According to rVV10, NbHfZr2Se8 in C2/m, #12 ((100) in-plane biaxial strain of +1%) has a theoretical band gap of 0.00 eV.
At the HSE06 level, Zn5STe4 in Imm2, #44 shows an electron effective mass of 0.14 electron masses.
According to WC, MoScN3 in Ama2, #40 (remark: doubtful: it includes the strain energy of another functional's geometry) has a formation energy of -0.89 eV per atom.
According to G0W0+BSE, K4H2ClBr in P2/m, #10 has a binding energy of the lowest direct exciton of 1.088 eV, an energy of the lowest bright exciton of 5.366 eV and a refractive index at 589 nm with excitons of 1.664.
At the PET-OMat-S (machine-learned potential) level, Ni5ZrAs in P4/mmm, #123 (remark: without LO-TO splitting) shows a highest zone-center phonon of 278 cm⁻¹.
At the WC level, full-Heusler GaCo2Ti ((001) in-plane biaxial strain of +1.5%) shows a density of states within about 0.2 eV of the Fermi level of 0.492 states/eV per atom, a mean Fermi velocity of 2.703 10⁵ m/s, a spin polarisation near the Fermi level of 67.59 % and a largest spin moment on one atom of 0.572 μB.
According to HSE06, Sc2In3AlN6 in C2/m has a theoretical band gap of 2.95 eV.
According to HSE06, Ga4CdZnO8 in F-43m, #216 (remark: doubtful: it includes the strain energy of another functional's geometry) has an energy of mixing from ZnGa2O4 and CdGa2O4 in the Fd-3m structure of 13.93 meV/atom.